[r2SCAN] Pt5PdSi3 (space group C2), Co atom occupying a Pd lattice site (Co_Pd), substitution level 1/4 (remark: doubtful: it includes the strain energy of another functional's geometry): energy of substitution = 0.7 eV
[MACE-MPA-0 (machine-learned potential)] ordered Cd0.2Zn0.8O (space group Cm), neutral vacant O site (Va_O) (site 3 of 5), 30-atom host supercell, chemical potentials taken from the elemental phases: ΔEf = 3.3 eV
[PBE+D3] InGaO3 (space group R-3), (0001) surface, 18.8 Å slab (remark: doubtful: it includes the strain energy of another functional's geometry): surface energy γ = 1.3 J/m²
[LDA] Li2FeNiO4 (space group I-4m2): net spin moment = 0.4 μ_B/atom
[PBE] Cu5ZnS4Te2 (space group P3m1), Bi atom occupying a Te lattice site (Bi_Te) (5-fold site), substitution level 1/6: lattice parameter a = 3.846 Å, c-axis lattice parameter = 19.64 Å, average bond length at the dopant site (5 nearest neighbors) = 2.724 Å, relative variation of the volume per atom = -0.413 %
[LDA] In3Al3P3Sb2As (space group P31m), (10-10) surface, 18.9 Å slab (remark: doubtful: it includes the strain energy of another functional's geometry): surface energy γ = 0.4 J/m²
[PBE] nickeline (NiAs) (space group P6_3/mmc): lattice parameter a = 3.648 Å, c-axis lattice parameter = 5.050 Å; vs experiment: a = 3.61, c = 5.03 Å (NiAs type, composition may deviate from nominal)
[LDA] TaSnSe4 (space group P2/m), free-standing 2D crystal, layer number N = 1 (remark: doubtful: it includes the strain energy of another functional's geometry): ΔHf = -0.5 eV/atom
[r2SCAN] IrCoGeSi (space group P2_1), (100) surface, 18.8 Å slab: surface energy γ = 1.3 J/m²
[SevenNet-l3i5+D3(BJ) (machine-learned potential)] ordered In0.5Al0.5P0.5As0.5 (space group Pmm2), neutral native Al interstitial (Al_i), 32-atom host supercell, chemical potentials taken from the elemental phases: ΔEf = 2.1 eV
[PBEsol] ordered W0.2Mo0.8C (space group Amm2), neutral W antisite on the Mo site (W_Mo) (site 1 of 2), 30-atom supercell: N(E) within ~0.4 eV of EF = 0.203 states/eV per atom
[PET-OMat-S+D3(BJ) (machine-learned potential)] GaAlNP (space group P3m1): B0 = 108 GPa
[PBE] RbMgCl3 (space group P6_3/mmc): ΔHf = -2.0 eV/atom
[PBEsol] ordered InP0.5Sb0.5 (space group P3m1), (11-20) surface, 4.4 Å slab: EA = 3.7 eV
[PET-OMat-S (machine-learned potential)] ordered CoGe0.125Si0.875 (space group R3): ΔHf = -0.6 eV/atom
[PBE0@PBE] W2MoS3Se3 (space group Cm), sheet, 2 layers (remark: doubtful): IP = 5.9 eV
[r²SCAN+D3(BJ)] GaS (space group P63mc), sheet, 2 layers: electron effective mass m* = 0.50 m_0
[PBE+D3(BJ)] BiVS2Se2 (space group Pm): average interlayer spacing = 5.466 Å
[SevenNet-l3i5 (machine-learned potential)] Ga2LuInO6 (space group R3): cell volume per atom = 12 A^3/atom
[MACE-MPA-0 (machine-learned potential)] Cs3NbO8 (space group I-42m), neutral vacant Cs site (Va_Cs) (12-fold site), 48-atom host supercell, chemical potentials taken from the elemental phases: ΔEf = 3.2 eV
[LDA] NiCu (space group C2/m), (001) surface, 4.2 Å slab: average distance from each atom to its closest neighbor = 2.386 Å, z_max − z_min of the slab's atomic positions = 2.997 Å, closest atom–atom distance = 2.381 Å
[LDA] BeGeAs2 (space group R3m), (11-20) surface, 3.8 Å slab: surface energy γ = 0.8 J/m²
[MS2] LaAl2Ge2 (space group P-3m1) (remark: doubtful: it includes the strain energy of another functional's geometry): ΔHf = -0.5 eV/atom
[r2SCAN] Zn6S2Se3Te (space group Pm), neutral S vacancy (site 2 of 2), 24-atom cell, from the pure elements: ΔEf = 4.0 eV
[PET-OMat-S (machine-learned potential)] CsCl-type LiPd (space group Pm-3m), (110) surface, 6.2 Å film: surface energy γ = 1.0 J/m²
[r2SCAN] SrCaVTaO6 (space group Pmmm) (remark: doubtful: it includes the strain energy of another functional's geometry): enthalpy of mixing ΔH_mix from the P4/mmm end members Sr2VTaO6 and Ca2VTaO6 = 0.634 meV per atom
[PBEsol] NiCuAl2 (space group P4/mmm), (110) surface, 6.2 Å slab (remark: doubtful): N(E) within ~0.2 eV of EF = 0.409 states/eV per atom
[LDA] IrAl3 (space group P63/mmc), (11-20) surface, 4.3 Å film: surface energy γ = 1.7 J/m²
[optB86b-vdW] NiPdGe2 (space group Pmn2_1), (100) surface, 5.3 Å slab (remark: doubtful: it includes the strain energy of another functional's geometry): surface energy γ = 1.5 J/m²
[LDA] TiN, O atom occupying a N lattice site (O_N), O doping level: 12.5%: N(E) within ~0.4 eV of EF = 0.370 states/eV per atom
[PBE0@PBE] ordered ZnS0.5Te0.5 (space group R3m), neutral Zn antisite on the Te site (Zn_Te), 28-atom supercell: calculated max. energy gap near EF = 1.731 eV, calculated energy gap between occupied and unoccupied states = 1.731 eV; vs experiment: undoped ZnS0.5Te0.5 (alloy): band gap = 2.36 eV
[PBEsol] SnGeTe3Se, sheet: calculated band gap = 0.0 eV